First-principles data

Calculations on a Ga atom (bonded to 4 O; to 5 O without the defect; 3.78 Å from the defect) at interstitial H (charge -1; as a hydroxyl; nearest metals Ga at 2.4 Å, Zn at 2.5 Å, Ga at 2.5 Å, Zn at 2.7 Å and Zn at 2.8 Å) in amorphous InGaZnO4 (cooled at 3 K/ps) with DFT-r2SCAN (remark: not checked against measurements; a learned potential made the glass; it may ionize in a larger cell; metals trap two of the electrons, and in HSE06 such forms are almost never as stable as charge +1; includes a lasting rearrangement of the glass; without the cell's charged background, about 0.2 eV higher per unit of positive charge; with the core hole its sign may differ) yield an initial-state Ga 1s core-level binding energy shift relative to the Ga average in the defect-free film of 0.46 eV and a change in the atom's initial-state Ga 1s binding energy on introducing the defect of 0.14 eV.